Calculated properties

an N dangling bond (backed by three Si) near the interface of Si3N4 on Si(111) (5.2 Å into the amorphous Si3N4 from interface 1, total charge 0, reaction: N-H → bare N + H on a nearby anion) was studied in RPBE (remark: one path at one site in one model; not checked against measurements), where its E_a (forward) equals 0.76 eV, its reverse energy barrier equals 0.42 eV and its energy of reaction (final minus initial state) equals 0.34 eV.